Calculated properties

monoclinic Ni$_2$OsIr$_2$(21$\bar{1}$) slab [C2/m], without spin polarization by r²SCAN → surface energy σ 2.45 J m-2
trirutile Al$_2$TeO$_6$(101) slab by r²SCAN → surface energy σ 1.52 J m-2
double perovskite Ba2ScTaO6 [Fm-3m], (100) surface by r²SCAN → surface energy σ 1.23 J m-2
hexagonal indium monotelluride(20$\bar{2}$1) slab [P6$_3$/mmc] by r2SCAN+rVV10 → surface energy σ 0.44 J m-2
orthorhombic GdMnNiCu$_3$(010) slab [Amm2] by r²SCAN → surface energy σ 1.64 J m-2
monoclinic LiYGe$_2$Se$_4$(010) slab [Cm] by r²SCAN → surface energy σ 0.46 J m-2
rhombohedral CoGa(11$\bar{2}$0) slab [R$\bar{3}$m] by r²SCAN → surface energy σ 1.60 J m-2
tetragonal CdBe$_4$Te$_5$(101) slab [P$\bar{4}$m2] by r2SCAN+rVV10 (remark: may be polar) → surface energy σ 0.54 J m-2
monoclinic YMg$_3$Sb$_5$Se$_6$S$_6$(001) slab [Cm] by r²SCAN → surface energy σ 0.11 J m-2
hexagonal ScHfB$_4$(0001) slab [P6/mmm] by r²SCAN → surface energy σ 3.50 J m-2
monoclinic B$_2$O$_3$NH$_3$(010) slab [P2$_1$] by r2SCAN+rVV10 → surface energy σ 0.17 J m-2
rhombohedral CsHg$_3$Cd$_3$GeAs$_3$Se$_{12}$(21$\bar{3}$1) slab [R3] by r2SCAN+rVV10 → surface energy σ 0.51 J m-2
cubic perovskite strontium manganite(100) slab by r2SCAN+U (remark: may be polar) → surface energy σ 1.31 J m-2
OF2 [Aea2], (031) surface by r2SCAN+rVV10 → surface energy σ 0.09 J m-2
rhombohedral Bi$_4$NiTe$_3$(0001) slab [R3m], without spin polarization by r2SCAN+rVV10 → surface energy σ 0.25 J m-2
hexagonal InPb$_2$Bi(10$\bar{1}$1) slab [P$\bar{6}$m2] by r2SCAN+rVV10 → surface energy σ 0.42 J m-2
orthorhombic mercury sulfide(011) slab [Pnma] by r2SCAN+D4 → surface energy σ 0.27 J m-2
triclinic Ge$_2$As$_2$S$_7$(001) slab [P$\bar{1}$] by r²SCAN → surface energy σ 0.02 J m-2
orthorhombic Cu$_2$ZnBSe$_3$Cl(110) slab [Pmn2$_1$] by r²SCAN → surface energy σ 0.25 J m-2
hexagonal Cr$_3$CoBe$_3$B$_2$(11$\bar{2}$2) slab [P$\bar{6}$2m] by GGA-PBEsol → surface energy σ 3.35 J m-2
orthorhombic Pt$_5$Ga$_3$(100) slab [Cmmm] by r²SCAN → surface energy σ 1.37 J m-2
orthorhombic aluminum arsenate(001) slab [Cmcm] by r²SCAN → surface energy σ 0.82 J m-2
PtSiP [P21/c], (20-1) surface by r²SCAN → surface energy σ 1.36 J m-2
MgHgSn2As4 [I-4], (101) surface by r2SCAN+rVV10 (remark: may be polar) → surface energy σ 0.71 J m-2
monoclinic Y$_3$NTe$_3$(11$\bar{1}$) slab [P2$_1$/c] by r2SCAN+rVV10 → surface energy σ 0.74 J m-2
monoclinic (NO)F·3HF(001) slab [Cc] by r2SCAN+rVV10 (remark: may be polar) → surface energy σ 0.38 J m-2
PbF4 [I4/mmm], (001) surface by r2SCAN+rVV10 → surface energy σ 0.24 J m-2
rhombohedral GaGeSiP(11$\bar{2}$3) slab [R3m] by r²SCAN (remark: may be polar) → surface energy σ 1.24 J m-2
half-Heusler MgAgAs(211) slab by r²SCAN (remark: perhaps lowered by a distortion) → surface energy σ 0.50 J m-2
monoclinic InAl$_2$Sb$_3$(13$\bar{3}$) slab [Cc] by r2SCAN+rVV10 → surface energy σ 0.69 J m-2
orthorhombic BeSiP$_2$(031) slab [C222] by r²SCAN → surface energy σ 1.32 J m-2
Pb2LuTaO6 [R3], (02-21) surface by r²SCAN (remark: perhaps lowered by a distortion) → surface energy σ 0.97 J m-2